Simulation summary

PBEsol predicts that the band of the Ga-O stretch of OH bonded to Ga (mixed with the motion of the slab's own bonds; the higher in wavenumber of 2 such; one mode per cell) at the reacting site after the step O-H* + AlMe3 → O-AlMe2* + CH4 on a-InGaZnO4 surface at a coverage of 6.9 OH/nm² (1.2 nm² cell) (remark: one small patch, and a learned potential made the glass; the product may have lower forms) has an average bond length for the stretching mode of 1.788 angstrom.
transition-state theory with Eckart tunneling on ωB97M-V//ωB97X-D3(BJ) predicts that the gas-phase protonolysis SiI(CH3)2(N(CH3)2) + HI → SiI2(CH3)(N(CH3)2) + CH4 (remark: this method missed its lab check on rates) has a log₁₀ of the second-order rate constant (cm³ molecule⁻¹ s⁻¹) in the infinite-pressure limit at 100 °C of -37.4, a log₁₀ of the second-order rate constant (cm³ molecule⁻¹ s⁻¹) in the infinite-pressure limit at 200 °C of -32.4, a log₁₀ of the second-order rate constant (cm³ molecule⁻¹ s⁻¹) in the infinite-pressure limit at 300 °C of -29.2 and a log₁₀ of the second-order rate constant (cm³ molecule⁻¹ s⁻¹) in the infinite-pressure limit at 400 °C of -26.9.
r2SCAN+rVV10//rev-vdW-DF2 gives the surface reaction O2(ad) → 2 O(ad) on Rh(211) with coadsorbed CH2CHCH2 (2.8 nm⁻²) (1.07 nm² cell) (remark: the same calculation in rev-vdW-DF2 missed its lab check on clean surfaces' barriers; the slab's lower magnetic state isn't used) a reaction barrier measured from the adsorbed reactant of 0.36 eV and a difference in gas-referenced transition-state energy between the covered and clean surfaces (covered − clean) of 0.32 eV.
a mean-field microkinetic model on optB88-vdW//rev-vdW-DF2 (worse than guessing on published processes) gives thermal ALD, film: Ti5Si3, starting surface: Ti5Si3(0001), mixed Si/Ti termination, pulse sequence: TiI4, SiH4, H2 (doses: 10 Pa for 2 s then 100 Pa for 10 s then 100 Pa for 10 s, with 5 s purges) (remark: this model missed its lab check; near this end, growth may be false, as it's under a layer whose volatility is assumed) a highest temperature of the ALD window, scanned from 50 to 400 °C of 225 °C.
HSE06 predicts that Bi on Si's site next to a vacancy of Si in diamond cubic Si (space group Fd-3m) (charge +1, spin 1, about Cs symmetry, nucleus: Si with 3 Si at 2.34 to 2.37 Å and 1 Bi at 2.77 Å, 4.52 Å from the atom with the most spin) (remark: the ground state is unsure; rough, as it's sensitive to the k-mesh; the isotropic part lacks core polarization) has a ²⁹Si HFC Axx (principal value of smallest magnitude) of -1.57 MHz, a median-magnitude eigenvalue of A(²⁹Si) of -2.41 MHz and a silicon-29 hyperfine interaction along the principal axis of strongest coupling of -6.88 MHz.
HISS gives interstitial O in amorphous Ga-Zn oxide (Ga:Zn = 2:1) (at a site where it rests at charge 0 as a peroxide ion, with O bonded to Ga at 1.90 Å, and O bonded to Zn at 2.05 Å, Zn at 2.08 Å, Ga at 2.19 Å, Fermi level at the conduction band minimum, against ½O2) (remark: a learned potential made the glass; not checked against measurements, and a related check on crystals missed; a single hole may be bound too weakly; one site in one model; includes a lasting rearrangement of the glass) a defect formation energy, q = -1 of -0.53 eV.
HSE06 gives the Nb–vacancy complex (Nb_Hf–V_O) in monoclinic hafnium dioxide (charge +2, spin 1/2, on the O site with 3 Hf at a mean 2.08 Å, about C1 symmetry, nucleus: O with 1 Nb at 1.97 Å and 2 Hf at 2.12 to 2.17 Å, 1.97 Å from the atom with the most spin) an isotropic hyperfine parameter a for ¹⁷O of 2.54 MHz, an anisotropic part b of the ¹⁷O hyperfine interaction (A∥ = a_iso + 2b) of -5.99 MHz, an oxygen-17 quadrupole coupling constant (QCC) of -2.22 MHz, an electric field gradient asymmetry parameter of 0.82, an atomic spin population (Voronoi partitioning) of 0.055 electrons and a p-orbital spin population in the atom's PAW sphere of 0.009 electrons.
B3LYP-D4/C-PCM gives the fourth transition state in the aqueous cleavage of the Si-N bond of Si(OSiH3)2(NH2)-NHSiH3 (a cluster model of silicon oxynitride) by HF with H3PO4 (3 further explicit waters, etchant at 1 mol/L, its parts already together, associative path; at this point: Si-O breaks) a r(Si–N_leaving) of 1.939 angstrom and an imaginary frequency magnitude of 54 cm^-1.
r2SCAN + one-dimensional multiphonon theory with HSE06 coupling predicts that an Ag dopant on a Si site in 3C-silicon carbide (net spin 2 μB at charge -1 and 1 μB at charge -2) (remark: the spin is unsure; one charge would lose its carrier to a band; from an extrapolated curve; other routes probably dominate; such values missed their lab check badly, and real capture can be far faster) has a direct multiphonon hole capture cross-section at 300 K, charge state -2 of 8.2e-24 cm².
binary-encounter-Bethe (BEB) theory on G0W0 levels//ωB97X-D3(BJ) gives gaseous GaOI (name: iodooxogallium) (remark: not checked against measurements) a Maxwellian EII rate coefficient at kT_e = 2 eV of 3.1e-16 m³/s, a Maxwellian EII rate coefficient at kT_e = 3 eV of 2.5e-15 m³/s, a Maxwellian EII rate coefficient at kT_e = 5 eV of 1.6e-14 m³/s and a Maxwellian EII rate coefficient at kT_e = 10 eV of 7.4e-14 m³/s.
r2SCAN on r2SCAN+rVV10 geometries gives an N atom (bonded to 2 H and C, and to Si of the surface) of intact adsorbed MeNH2 on clean (010) face of orthorhombic NiSi (Pnma, shortest axis b) (coverage 0.89 per nm²) (remark: the thin slab distorts; the surface is metastable, as it has a lower form) a ground-state q_Bader(N) of -1.44 e, a Bader atomic charge q(N) in the core-hole final state, hole charge counted of -1.47 e and an adsorbate Bader electron gain in the core-hole state (overstates charge transfer) of 0.43.
ωB97M-V/SMD//B3LYP-D4 gives the aqueous cleavage of the Ti-N bond of Ti(OOH)(OH)2-NHTi(OH)3 (a cluster model of titanium nitride in peroxide) by H3PO4 (3 further explicit waters, etchant at 1 mol/L, a path on which the metal first binds the new group) (remark: this method missed its lab check; the metal has fewer neighbors than in many solids, so may react far more easily than its film; the metal may hold too few waters; ωB97M-V's barriers on metals are below measured ones; forms with a further bridge, which can be much lower, were left out) a contribution of the gas-phase electronic energy to Δ‡G at T = 25 °C of 68.0 kJ mol⁻¹, a continuum solvation contribution to the Gibbs energy of activation at 25 °C of -29.2 kJ mol⁻¹, a ZPE correction to the activation free energy at 25 °C of -6.3 kJ mol⁻¹, a thermal enthalpy part of the Gibbs energy barrier at 25 °C of -0.3 kJ mol⁻¹ and a ΔG‡ − ΔH‡ at 25 °C (entropic term, −TΔS‡) of -1.0 kJ mol⁻¹.
TASK on r2SCAN geometries gives AlAs (F-43m) with Zn on 6.25% of the Al sites (1.4×10²¹ cm⁻³) (periodic array of neutral dopants, at the undoped r2SCAN lattice, no spin-orbit coupling) (remark: the same calculation in HSE06 missed its lab check) a m_opt (pristine host, rigid-band model, equal hole density) of 0.575 m_0 and a rigid-band unscreened plasma energy of the pristine host at equal hole density of 1.81 eV.
HSE06 gives an In dopant on a Ga site in luzonite-type Ga3AlAs4 (an ordered alloy) a single stable charge state of the dopant of 0.00 e.
r2SCAN on HSE06 geometries predicts that the Al–Ti complex (Al_Hf–Ti_Hf) in HZO (space group Pc, #7) (polar orthorhombic phase, Hf and Zr in alternate (001) planes, charge 0, spin 1/2, about C1 symmetry, nucleus: O with 1 Ti at 1.84 Å, 1 Zr at 2.26 Å and 1 Hf at 2.37 Å, 2.77 Å from the atom with the most spin) (remark: a lower, rearranged state exists) has an oxygen-17 quadrupole coupling constant (QCC) of 1.70 MHz and an atomic spin population (Voronoi partitioning) of 0.039 electrons.
DD-PBE0 on HSE06 geometries predicts that the Si–H complex (Si_Hf–H_i) in zircon-type hafnium orthosilicate (charge +2, spin 1/2, about C1 symmetry, nucleus: Hf with 8 O at 2.05 to 2.56 Å, 2.15 Å from the atom with the most spin) (remark: the isotropic part lacks core polarization) has a ¹⁷⁷Hf Fermi contact hyperfine interaction of -16.5 MHz and an axial part (A∥ − A_iso)/2 of the ¹⁷⁷Hf hyperfine tensor of 0.60 MHz.